First-principles data

monoclinic CdCu2GeTe3Se (010) surface (space group Cm, monoclinic) / RPBE (remark: relaxed again to a volume 9% larger than its try's) / ΔE_ads(CO) at the RPBE level: -0.58 eV
La2Pt3Si (space group Pmm2), (111) surface / RPBE / ΔE_ads(CO) at the RPBE level: -0.995 eV
orthorhombic W5Ta6Ti (space group Immm, orthorhombic) / RPBE (remark: −2.36 eV and −2.45 eV on other faces) / ΔE_ads(CO) at the RPBE level: -2.62 eV
orthorhombic Ru5Si3 (space group Pbam, orthorhombic) / RPBE / ΔE_ads(CO) at the RPBE level: -1.772 eV
monoclinic Mo2Sm2C3 (001) surface (space group C2/m, monoclinic) / RPBE / ΔE_ads(CO) at the RPBE level: -1.67 eV
orthorhombic AgBa (space group Pnma, orthorhombic) / RPBE (remark: relaxed again to a volume 9% larger than its try's) / ΔE_ads(CO) at the RPBE level: -0.71 eV
tetragonal TaP (001) surface (space group I4_1md, tetragonal) / RPBE / ΔE_ads(CO) at the RPBE level: -2.30 eV
tetragonal Rh2CuO4 (101) surface (space group I4_1/amd, tetragonal) / RPBE (remark: relaxed again into space group Fd-3m) / ΔE_ads(CO) at the RPBE level: -1.99 eV